optB88-vdW//rev-vdW-DF2 predicts that the reaction MoO2I2(g) + 2 N2H4(g) → Mo(s) + 2 H2(g) + 2 N2(g) + 2 H2O(g) + 2 I(g) (remark: this method missed its lab check, putting depositions too far uphill) has a ΔE_elec of reaction of 2.39 eV, a ΔG_rxn (200 °C, each gas at 1 bar) of -1.09 eV, a ΔG_rxn (300 °C, each gas at 1 bar) of -1.69 eV and a ΔG_rxn (400 °C, each gas at 1 bar) of -2.30 eV.
scalar-relativistic ωB97M-V gives an isolated pair of neutral Se and Re atoms (lowest electronic state found, head-on collision, by centre-of-mass energy) (remark: not checked against measurements) a turning-point distance for a collision energy of 1000 eV of 0.676 angstrom and a turning-point distance for a collision energy of 3000 eV of 0.501 angstrom.
r2SCAN on r2SCAN+rVV10 geometries gives one He atom in reduced-density amorphous SiO2 (in the limiting constriction of one cell, whose centre lies 2.83 Å from the nearest atom of the undistorted network, shortest contact 2.85 Å for He···O) (remark: not checked against measurements; the glass is a bond-switching model; what the saddle joins is unconfirmed) a bottleneck energy of the easiest permeation path through the glass, relative to the permeant in vacuum of 0.01 eV and a percolation barrier for diffusion through the glass, measured from the deepest site of 0.02 eV.
rev-vdW-DF2 predicts that Mo(CH3NCH2) adsorbed on Si-terminated tetragonal MoSi2(112) has a r_max(C–N), adsorbate-internal bonds of 1.47 angstrom.
ωB97M-V//ωB97X-D3(BJ) gives the gas-phase dissociation LaH(OMe)2 → LaH(OMe) + OCH3 (remark: not checked against measurements) an energy required to break the bond at T = 0 K of 4.82 eV.
r²SCAN predicts that an O atom (bonded to 3 In and 1 Zn at 2.05 to 2.39 Å) in amorphous indium-zinc oxide (1:1 In:Zn) (non-defective cell, melt-quench realization 4) (remark: such values missed their lab check; a learned potential made the glass) has a ¹⁷O quadrupole coupling constant (C_Q) of 2.49 MHz and a η_Q of 0.25.
r2SCAN+rVV10 predicts that SiMe3(NMe2) adsorbed on bare wurtzite ZnO(10-10) (adsorbed as the whole molecule, 0.75 per square nanometre) (remark: not checked against measurements) has an E_ads (negative for stable adsorption) of -1.68 eV.
optB88-vdW//rev-vdW-DF2 predicts that the AlF3/W(110) adsorption system (remark: the same calculation in rev-vdW-DF2 missed its lab check on binding energies) has a free energy of adsorption with harmonic vibrational contributions at 200 °C and 10 Pa of -0.75 eV, a free energy of adsorption with harmonic vibrational contributions at 300 °C and 10 Pa of -0.50 eV and a free energy of adsorption with harmonic vibrational contributions at 400 °C and 10 Pa of -0.26 eV.
r2SCAN with semicore states gives an O atom (bonded to 2 In and 2 Zn at 1.97 to 2.18 Å) in amorphous phase of In-Ga-Zn-O with 2:1:2 cation stoichiometry (non-defective cell, melt-quench realization 4) (remark: such values missed their lab check; a learned potential made the glass) a ¹⁷O quadrupole coupling constant (C_Q) of -1.82 MHz.
PBE0-D3(BJ)//ωB97X-D3(BJ) predicts that the gas-phase dissociative electron attachment e⁻ + Pd(PMe3) → Pd⁻ + PMe3 (remark: not checked against measurements) has a thermodynamic energy threshold E_thr at 0 K of 1.53 eV.
ωB97X-D3(BJ) predicts that the reactant complex of the gas-phase protolysis Al(N(CH3)2)3 + CH3OH → Al(N(CH3)2)2(CH3O) + HN(CH3)2 (S = 0) has a distance between the H and N atoms that become bonded in the reaction of 2.60 angstrom and a Mayer bond order (MBO) of the H–N bond created during the reaction of 0.00.
r²SCAN gives near-interface Si dangling bond (back bonds: 2 Si, 1 O) in Al2O3 on Si(001) (0.6 Å into the Si from interface 1, the upper (001) face of Si against Al2O3, total charge 0, reaction: Si• + H2O → Si-OH + H) (remark: one path at one site in one model; the released atom ends up bonded, not free; an end point may not be fully relaxed; the path dips below its start; not checked against measurements) a ΔE_IS vs. DB⁰ + H2O(g) of -0.18 eV.
ωB97M-V//ωB97X-D3(BJ) gives the reactant complex for HfI4 + Si(OH)(NH2)3 → Hf(OSi(NH2)3)I3 + HI in the gas phase (singlet; second reactant: a molecular model of a silanol on nitride; surface modeled: silicon nitride) (remark: not checked against measurements) an enthalpy at 298 K with respect to the infinitely separated reactants of -143.1 kJ mol⁻¹.
PBEsol predicts that Sn on a lattice site in fcc iridium (Fm-3m, #225) (remark: this method missed its lab check) has a ΔE_f at a hydrostatic volume change ΔV/V_0 = -1.5% of 173 meV, a ΔE_f at a hydrostatic volume change ΔV/V_0 = +1.5% of -172 meV, a ΔE_f at -2% biaxial strain in the (111) plane of 323 meV, a ΔE_f at +2% biaxial strain in the (111) plane of -366 meV, a formation energy relative to the unstrained crystal at -1% strain under [100] uniaxial stress of 46 meV and a formation energy relative to the unstrained crystal at +1% strain under [100] uniaxial stress of -54 meV.
RPBE gives substitutional P on Si sites at the (011) twin boundary of C54-TiSi2 (solute coverage of one atom per 1.13 nm², a < b < c setting) (remark: not checked against measurements; the fracture surfaces are metastable) a free-surface minus interface segregation energy per solute atom (Rice-Wang, negative = embrittling), with the solute at its as-cleaved surface site of -0.50 eV.
r2SCAN on r2SCAN+rVV10 geometries gives a C atom (bonded to 3 H and C; one of 6 alike) of gaseous tris(diethylamido)gallium (Ga(NEt2)3) (molecule in vacuo) a ground-state QTAIM charge of C of -0.02 e, a q_Bader(C) with the core hole (hole charge included) of -1.09 e and a range of initial-state C 1s core-level shifts among like atoms (max − min) of 0.11 eV.
r2SCAN + transition-state theory predicts that oxygen vacancy in 1:4:1 amorphous In-Ga-Zn oxide (In:Ga:Zn cation ratio) (realization no. 5 of the 174-atom cell) (remark: a learned potential made the glass; not checked against measurements) has an activation energy E_a for diffusion of the defect with charge +2 between 100 and 400 °C of 1.26 eV and a lg(D_0 / cm² s⁻¹), charge state +2, Arrhenius fit over 100–400 °C of -2.1.
r2SCAN+rVV10//rev-vdW-DF2 gives the reaction Ru(PhEt)(chd)* → Ru(cyclo[CH2CHCHCHCHCH])(PhEt)* + H* on Ru(0001) precovered with 10.1 H per nm² (1.59 nm² cell, PhEt: ethylbenzene, chd: 1,3-cyclohexadiene) (remark: the same calculation in rev-vdW-DF2 missed its lab check on clean surfaces' barriers; the search may have missed a lower arrangement of the layer) a reaction barrier measured from the adsorbed reactant of 1.35 eV and a coverage-induced shift of the transition-state energy from its clean-surface value, both relative to the gas phase of 0.38 eV.
ωB97M-V//PBE0-D3(BJ) predicts that the gas-phase reaction PdBr2 → PdBr + Br (remark: not checked against measurements; unsure, as CCSD(T) disagrees; a ground state's spin is unsure) has a bond-breaking enthalpy at 298 K of 155.0 kJ mol⁻¹, a ΔG (298 K, 1 bar) of 120 kJ mol⁻¹, a ΔG (500 K, 1 bar) of 96 kJ mol⁻¹ and a ΔG (700 K, 1 bar) of 72 kJ mol⁻¹.
r2SCAN with HSE06 band edges gives W substituting for Ba in tetragonal barium titanium oxide (atoms exchanged with reservoirs of the pure elements) (remark: the perfect host is probably unstable at 0 K; not checked against measurements) a formation energy with the Fermi level at midgap of 2.59 eV and a preferred defect charge q with the electron chemical potential at mid-gap of 4 e.
RPBE at r2SCAN's lattice gives interstitial O in α-Al2O3 (R-3c) (charge -2, C2 symmetry) an average O–Al bond length (3 bonds of the defect O, 80-site supercell, single k-point) of 1.882 angstrom.
r2SCAN with a full core hole predicts that an O atom (neighbours Zn at 1.92 Å (which has 4 O), In at 2.07 Å (5 O), In at 2.20 Å (6 O)) in melt-quenched amorphous InGaZnO4 (quench rate 270 K/ps) (quenched, defect-free, sample ID 1, 1 eV broadening applied, energy calibrant: measured ZnO peak) (remark: not checked against measurements; a learned potential made the glass) has an oxygen K-edge photoabsorption cross section at peak 1 of 2 of 1.08 Mb and a σ_abs at O K-edge peak 2 of 2 of 0.63 Mb.
r2SCAN+rVV10//rev-vdW-DF2 predicts that the reaction Ti(CH3CH(CH3)O)2(NH3)* → Ti(CH3CH(CH3)O)2* + NH3* on N/Ti-terminated TiN(100) (remark: the same calculation in rev-vdW-DF2 missed its lab check) has a reaction barrier measured from the adsorbed reactant of 0.41 eV.
r²SCAN gives an isolated 0.91 nm thick (110) slab of tungsten silicide (I4/mmm, #139) (4-layer slab) (remark: this method missed its lab check on elements' work functions) a work function Φ of 4.32 eV.
PBEsol gives Pca2₁ HfO2 with 3.12% Mg on cation sites, compensated by vacancies on 1.56% of O sites (in-plane cell vectors of the polar phase's (111) plane scaled by +1% biaxial strain, own orientation of lowest energy, one special quasi-random Hf31MgO63 cell) (remark: not checked against measurements) a relative energy (polar Pca2_1 film = 0) of 0.0 meV per formula unit.
harmonic transition-state theory on r2SCAN+rVV10//rev-vdW-DF2 predicts that the reaction Ta((CH3)3CN)(NH2)* → Ta((CH3)3CN)(NH)* + H* on N-terminated ε-TaN(10-11) (remark: the same calculation in rev-vdW-DF2 missed its lab check on barriers; the barrier may be too low, as DFT didn't follow the whole path) has a log10 of the rate constant of the forward reaction in s⁻¹ at 200 °C of 1.1, a log10 of the rate constant of the forward reaction in s⁻¹ at 300 °C of 3.2, a log10 of the rate constant of the forward reaction in s⁻¹ at 400 °C of 4.7 and a base-10 logarithm of the per-site reverse rate constant in s⁻¹ at 300 °C and unit coverages of -3.6.
r2SCAN ΔSCF on r2SCAN+rVV10 geometries predicts that an N atom (bonded to 2 C and Sn) of intact adsorbed Sn(NMe2)4 on bare CoSi2(111) slab whose topmost trilayer is Si–Co–Si (adsorbate coverage of 0.91 per nm²) (remark: not checked against measurements; partly dissociated, with a bond stretched by over 18%; at best metastable, as a reacted form is lower) has a ΔE_B(N 1s), initial-state part (vs. N bound to 2 C and Sn in gas-phase Sn(NMe2)4, adsorbate-free surface WF added) of 1.85 eV.
ωB97M-V//ωB97X-D3(BJ) gives the gas-phase dissociative ionization e⁻ + AlCl2(Me-amd) → AlCl(Me-amd) + Cl⁺ + 2 e⁻ (Me-amd: N,N'-dimethylacetamidinato) (remark: not checked against measurements) a thermodynamic energy threshold E_thr at 0 K of 18.45 eV.
r2SCAN on HSE06 geometries gives a vacancy of O next to a vacancy of Ti in anatase TiO2 (I41/amd) (charge -1, spin 1/2, about Cs symmetry, nucleus: O with 2 Ti at 1.98 Å, with the most spin) (remark: this charge is never the stable one; in a test radical the isotropic part was over 25% off the all-electron value) an isotropic hyperfine interaction with the oxygen-17 nucleus of -95.6 MHz and an anisotropic part b of the ¹⁷O hyperfine interaction (A∥ = a_iso + 2b) of -124 MHz.
scalar-relativistic r2SCAN predicts that the isolated neutral H–Kr diatomic system (lowest state identified, spin-unrestricted SCF) has a net number of unpaired spins at a separation of 2 Å of 1, a net number of unpaired spins at a separation of 2.2 Å of 1, a net number of unpaired spins at a separation of 2.4 Å of 1 and a net number of unpaired spins at a separation of 2.6 Å of 1.
r2SCAN + a Boltzmann size-effect model predicts that tungsten aluminium boride MAB phase ((101) single crystal, in-plane transport perpendicular to [10-1], fully diffuse surface scattering (p = 0)) (remark: not checked against measurements; its bulk resistivity comes from a calculation that missed its lab check) has a ρ(295 K) of a square wire, w = h = 5 nm of 198 μΩ-cm, a ρ(295 K) of a square wire, w = h = 10 nm of 127 μΩ-cm and a ρ(295 K) of a square wire, w = h = 20 nm of 90.5 μΩ-cm.
RPBE//rev-vdW-DF2 gives SiH4* + Cl* → SiH3* + HCl* on NiSi(111) (Ni/Si termination) (remark: DFT didn't follow the whole path) an activation energy relative to the separately adsorbed reactants of 1.43 eV.